V<sub>6</sub>IrGa (Pm-3); r²SCAN; electron-phonon coupling constant λ 0.764; electrons' mean free path at 300 K 2.061 nm
KBiSeTe (R3m); r²SCAN; density 5.582 g/cm³; mean distance to the nearest neighbour 3.113 Å; lattice constant a 4.422 Å; lattice constant c 23.96 Å; mean distance from the K site to its 6 nearest neighbours 3.431 Å
V4GeSn3 (P-43m); HSE (remark: not the ground state); density of states within about 0.2 eV of the Fermi level 0.875 states/eV per atom; spin polarisation near the Fermi level -50.30 %; largest spin moment on one atom 2.639 μB
PtCd<sub>5</sub> (Cmmm), constrained to the PtAu<sub>5</sub> lattice; AM05; density of states within about 0.2 eV of the Fermi level 0.234 states/eV per atom
SrBrCl (F-43m); HSE (remark: doubtful: it includes the strain energy of another functional's geometry); energy of mixing from SrCl2 and SrBr2 in the Fm-3m structure 17.19 meV/atom
PtCuAl<sub>6</sub> (P4/mmm); MACE-MPA-0 (machine-learned potential) (remark: without LO-TO splitting); highest zone-center phonon frequency 315 cm⁻¹
Hf<sub>2</sub>GaBi<sub>3</sub> (P-4m2), ε<sub>biax</sub> = -4.5% in the (001) plane; AM05; density of states within about 0.2 eV of the Fermi level 0.376 states/eV per atom; energy relative to the unstrained cell 60.77 meV/atom; mean in-plane stress, positive in tension -10.07 GPa
RbNaPtC<sub>2</sub> (P3m1); PET-MAD-S 1.6 (machine-learned potential) (remark: without LO-TO splitting); highest zone-center phonon frequency 1797 cm⁻¹
AlBN<sub>2</sub> (P3m1), ε<sub>biax</sub> = +0.5% in the (0001) plane; r²SCAN; lattice constant a 2.872 Å; lattice constant c 4.640 Å; density 3.297 g/cm³; mean distance to the nearest neighbour 1.645 Å; shortest distance from Al to its first shell of neighbours 1.801 Å; longest distance from Al to its first shell of neighbours 1.883 Å
Zr<sub>2</sub>SnS<sub>2</sub>Se<sub>4</sub> (P3m1); r2SCAN+D3(BJ); lowest optical phonon at the zone centre (negative if imaginary) 21.29 cm⁻¹
Ga5In3P8 (P3m1); MACE-MPA-0 (machine-learned potential); shear modulus (Hill average) 34.70 GPa; Young's modulus (Hill average) 89.61 GPa; elastic constant C11 116.8 GPa; elastic constant C12 51.93 GPa; elastic constant C13 39.95 GPa; elastic constant C33 147.5 GPa
Nb<sub>10</sub>CoIr (C2/m); r²SCAN; volume 17.0 Å³ per atom
LiY2Ag (P4/mmm); GGA-PBEsol; volume 23.8 Å³ per atom
IrNiCuAl<sub>3</sub> (P4mm); PET-OMat-S (machine-learned potential); formation energy -0.61 eV per atom
Ru2PtCuAl4 (C222); GGA-PBEsol; formation energy -0.59 eV per atom
SAt (P-1), constrained to the SeAt lattice; BEEF-vdW (remark: without LO-TO splitting); highest zone-center phonon frequency 422 cm⁻¹
VNbMoP3 (R3), +1.6% biaxial strain in the (0001) plane; SOGGA; theoretical band gap 0.00 eV
Zr6Sn2O (P-3m1); r²SCAN; density of states within about 0.2 eV of the Fermi level 0.766 states/eV per atom
TaCoGe (P4/nmm); HSE; bulk modulus 231 GPa
HfTi<sub>2</sub>N<sub>2</sub> (Immm), at 2.5 gigapascals; HISS; volume 12.0 Å³ per atom
ZnSiN<sub>2</sub> (R-3m), +1.5% strain along [0001], no Poisson relaxation; HSE; theoretical band gap 3.65 eV
CsRbS (P4<sub>2</sub>/mmc); GAM; hole mass (harmonic mean over directions) 2.400 m_e; shear modulus (Hill average) 4.47 GPa; Young's modulus (Hill average) 12.17 GPa; elastic constant C11 22.08 GPa; elastic constant C12 13.12 GPa
SrMgGa<sub>2</sub> (Fm-3m); MACE-MPA-0 (machine-learned potential); bulk modulus 33 GPa
BaPbBO3Br (P3); HSE06+BSE; binding energy of the lowest direct exciton 1.073 eV; energy of the lowest bright exciton 4.314 eV; refractive index at 589 nm with excitons 1.999
ScAlN2 (P4/mmm); DD-PBE0; theoretical smallest direct gap 1.396 eV
In<sub>7</sub>N<sub>2</sub>P<sub>4</sub>As (R3m); PET-MAD-S 1.6 (machine-learned potential); lowest optical phonon at the zone centre (negative if imaginary) 28.96 cm⁻¹
LaScAl<sub>2</sub> (P4/mmm); BEEF-vdW; density of states within about 0.2 eV of the Fermi level 0.587 states/eV per atom; mean Fermi velocity 3.808 10⁵ m/s
Ca<sub>2</sub>ScC<sub>3</sub> (Immm); GGA-PBEsol (remark: without LO-TO splitting); highest zone-center phonon frequency 1382 cm⁻¹
KNO<sub>2</sub> (Imm2); GGA-PBEsol; formation energy -1.02 eV per atom [expt.: KNO2 (rhombic): formation enthalpy = -88.39 kcal/mol (298 K)]
Mg2Pb3S5 (R-3m), +2% uniaxial strain along [1-100]; r2SCAN+rVV10; energy relative to the unstrained cell 1.952 meV/atom; uniaxial stress, positive in tension 1.372 GPa
Sn<sub>2</sub>PtSSe<sub>5</sub> (P3m1); r2SCAN+rVV10 (remark: without LO-TO splitting); highest zone-center phonon frequency 309 cm⁻¹
B4N2PAs (P3m1), +0.75% shear strain between [11-20] and [0001]; GFN1-xTB (tight binding); energy relative to the unstrained cell 0.217 meV/atom; shear stress 0.983 GPa